DFT results

Task: estimate the r²SCAN result for trigonal yttrium silver sulfide YAgS2 in P3m1.
Answer: lattice constant a 4.033 Å and lattice constant c 6.634 Å

Q: What does GGA-PBEsol give for Cu substituting for Fe in Fe3CoSi4 in R3 (1 in 12)?
A: The lattice constant a is 6.241 Å, the lattice constant c is 7.651 Å, the mean distance from the doped site to its 13 nearest neighbours is 2.546 Å and the change in volume per atom is 0.518 %.